First-principles data

Q: What does PBEsol give for BaCN2 [C2/m, no. 12]?
A: The shear modulus (Hill average) is 9.28 GPa, the Young's modulus (Hill average) is 26.29 GPa, the highest zone-centre vibration of the computed cell is 2008 cm⁻¹, the Poisson's ratio (Hill average) is 0.417, the longitudinal speed of sound in a polycrystal is 4.188 km/s and the transverse speed of sound in a polycrystal is 1.583 km/s.

Task: estimate the PBEsol+D4 result for MgCdAl4O8 [F-43m, no. 216].
Answer: shear modulus (Hill average) 80.65 GPa, Young's modulus (Hill average) 212.3 GPa, highest zone-centre vibration of the computed cell 815.3 cm⁻¹, Poisson's ratio (Hill average) 0.316, longitudinal speed of sound in a polycrystal 8.210 km/s and transverse speed of sound in a polycrystal 4.255 km/s

Task: estimate the PET-OMat-S (machine-learned potential) result for Cd3Hg3S2Se4 [P3m1].
Answer: shear modulus (Hill average) 15.05 GPa, Young's modulus (Hill average) 40.66 GPa, elastic constant C11 66.36 GPa, elastic constant C12 38.37 GPa, elastic constant C13 30.66 GPa and elastic constant C33 75.70 GPa

Q: What does LDA give for Pb6S5Se [P-3m1, no. 164]?
A: The shear modulus (Hill average) is 36.07 GPa, the Young's modulus (Hill average) is 91.04 GPa, the elastic constant C11 is 109.4 GPa, the elastic constant C12 is 31.96 GPa, the elastic constant C13 is 49.58 GPa and the elastic constant C33 is 92.09 GPa.

Q: What does PET-MAD-S 1.6 (machine-learned potential) give for Pb6SnSe7 [R-3m]?
A: The shear modulus (Hill average) is 22.45 GPa, the Young's modulus (Hill average) is 58.15 GPa, the elastic constant C11 is 76.26 GPa, the elastic constant C12 is 26.94 GPa, the elastic constant C13 is 38.76 GPa and the elastic constant C33 is 64.29 GPa.

Task: estimate the PBEsol result for Lu5TlWO12 [P1].
Answer: shear modulus (Hill average) 66.34 GPa, Young's modulus (Hill average) 173.6 GPa, Poisson's ratio (Hill average) 0.308, longitudinal speed of sound in a polycrystal 4.913 km/s and transverse speed of sound in a polycrystal 2.586 km/s

Task: estimate the PBEsol result for Ag2GeSeTe [P21/m, no. 11].
Answer: shear modulus (Hill average) 15.84 GPa, Young's modulus (Hill average) 42.40 GPa, Poisson's ratio (Hill average) 0.339, longitudinal speed of sound in a polycrystal 3.011 km/s, transverse speed of sound in a polycrystal 1.487 km/s and elastic Debye temperature 174.9 K

Task: estimate the PET-OMat-S (machine-learned potential) result for ScZrSnC [P-3m1].
Answer: shear modulus (Hill average) 67.49 GPa, Young's modulus (Hill average) 166.1 GPa, elastic constant C11 198.2 GPa, elastic constant C12 57.20 GPa, elastic constant C13 53.97 GPa and elastic constant C33 196.8 GPa

Q: What does rVV10 give for LaFBrI [R3m, no. 160]?
A: The shear modulus (Hill average) is 14.11 GPa, the Young's modulus (Hill average) is 36.60 GPa, the elastic constant C11 is 82.50 GPa, the elastic constant C12 is 36.56 GPa and the elastic constant C13 is 11.58 GPa.

Q: What does PET-OMat-S (machine-learned potential) give for Rb2NaLiZn2Se4 [C222, no. 21]?
A: The shear modulus (Hill average) is 11.80 GPa, the Young's modulus (Hill average) is 30.20 GPa, the Poisson's ratio (Hill average) is 0.280, the longitudinal speed of sound in a polycrystal is 3.095 km/s, the transverse speed of sound in a polycrystal is 1.711 km/s and the elastic Debye temperature is 189.9 K.

Task: estimate the PBEsol result for Ag2Zn2AlGaTe6 [P1, no. 1].
Answer: shear modulus (Hill average) 19.27 GPa, Young's modulus (Hill average) 51.14 GPa, highest zone-centre vibration of the computed cell 320.7 cm⁻¹, energy of mixing from AgZnGaTe3 and AgZnAlTe3 in the Cm structure 0.222 meV/atom, Poisson's ratio (Hill average) 0.327 and longitudinal speed of sound in a polycrystal 3.619 km/s

Task: estimate the PET-OMAD-S (machine-learned potential) result for CsRbTe [F-43m, no. 216].
Answer: shear modulus (Hill average) 4.58 GPa, Young's modulus (Hill average) 12.14 GPa, energy relative to the P4/nmm structure 5.29 meV/atom, Poisson's ratio (Hill average) 0.325, longitudinal speed of sound in a polycrystal 2.221 km/s and transverse speed of sound in a polycrystal 1.131 km/s